DFT results

an intermediate species in the vapor-phase ligand exchange of ScCl3 with In(CH3)3 producing Sc(CH3)Cl2 and In(CH3)2Cl (total spin 0, having both the existing and the new bonds) was studied in ωB97X-D3(BJ), where its Sc-Cl distance (bond that the reaction breaks) equals 2.38 Å, its Sc-Cl Mayer bond order (bond that the reaction breaks) equals 0.79, its In-C distance (bond that the reaction breaks) equals 2.33 Å, its In-C Mayer bond order (bond that the reaction breaks) equals 0.42, its Sc-C distance (bond that the reaction forms) equals 2.26 Å and its Sc-C Mayer bond order (bond that the reaction forms) equals 0.69.